First-principles data

Within optB88-vdW//rev-vdW-DF2, the CH3NC(CH3)NCH/Ru(10-11) adsorption system (remark: the same calculation in rev-vdW-DF2 missed its lab check) is found to have a formation energy w.r.t. CH4(g) + NH3(g) + H2(g) of 2.44 eV.
Within BEEF-vdW on rescaled rev-vdW-DF2 geometries, a single Ge-for-Ir substitution 3.5 Å under the terminating Si plane of IrSi(011) (shortest axis b, longest axis c) (remark: the same calculation in rev-vdW-DF2 missed its lab check on pure metals; a whole plane shifted sideways, so it may depend on the slab's size) is found to have an energy to replace one iridium atom with germanium using the elemental solids as reservoirs of 2.06 eV.
Within DFT-r2SCAN, Sb-doped 4H-SiC (P6₃mc, 1.0×10²¹ cm⁻³, 2.08% of Si sites substituted) (dopants: neutral and periodic, site: hexagonal, neighbors: 4 C, lattice: undoped r2SCAN, site symmetry: 3m, SOC: off) (remark: not checked against measurements; another form is close in energy, and other methods may prefer it) is found to have a carrier group velocity at the Fermi surface divided by that of the pristine host band, corrected for the array's zone folding of 1, a Bloch spectral weight of the unfolded band at the Fermi level EF of 99 %, a Sb contribution to the band at the Fermi level of 7.6 % and a percentage contribution of the replaced atom to the undoped band at the Fermi level of 1.5 %.
Within r²SCAN+rVV10, one Ar atom in amorphous phosphosilicate with a 1:8 phosphorus-to-silicon atom ratio (represented by Si32P4O74) (guest in the most stable position of one cell, its centre 3.02 Å from the nearest atom of the empty glass, nearest guest–host pair Ar–O at 3.16 Å) (remark: not checked against measurements; the glass is a bond-switching model) is found to have a gas insertion energy E_ins (w.r.t. the free gas, negative for binding) of -0.24 eV and a solution-energy zero-point correction ΔE_ZPE of 0.01 eV.
Within ωB97M-V//ωB97X-D3(BJ), the gas-phase dissociation AlS → Al + S (remark: not checked against measurements) is found to have a bond cleavage energy at 0 K of 4.16 eV.
the N dopant at the O site of amorphous In-Zn-O with cation ratio In:Zn = 1:1 (mean over sites, EF = E_CBM, vs. ½N2 and ½O2) was studied in HISS (remark: a learned potential made the glass; not checked against measurements, and a related check on crystals missed; a single hole may be bound too weakly), where its E^f (q = 0) equals 4.81 eV.
SiGe (F-43m) with P on 0.926% of the Si sites (2.2×10²⁰ cm⁻³) (ordered alloy, periodic array of neutral dopants, at the undoped r2SCAN lattice, no spin-orbit coupling) was studied in LAK on r²SCAN geometries (remark: not checked against measurements), where its number of free electrons per dopant atom equals 1.
Within LC-ωPBE-D3(BJ)/SMD//B3LYP-D4, the splitting of the Si–O linkage of Si(NH2)2(OH)-OSiH3 (a molecular model of silicon oxynitride) by a molecule of HF in aqueous media (plus 3 explicit H2O, etchant conc. 1 M, proceeding associatively) (remark: this method missed its lab check) is found to have a free energy of the pre-reaction complex with respect to the isolated reactants at 25 °C of -5.8 kJ mol⁻¹, a relative Gibbs energy of TS1 (Si-O formation, 25 °C, separated reactants taken as zero) of 24.9 kJ mol⁻¹, a relative Gibbs energy of intermediate 1 (adduct, 25 °C, separated reactants = 0) of -1.6 kJ mol⁻¹, a ΔG(separated reactants → TS2) at 25 °C with 2 H transfers in TS2 of 7.0 kJ mol⁻¹, a Gibbs free energy of the second intermediate (adduct) relative to the separated reactants at 25 °C of -7.3 kJ mol⁻¹ and a ΔG(TS3, 3 H transfers) vs. separated reactants at 25 °C of 6.1 kJ mol⁻¹.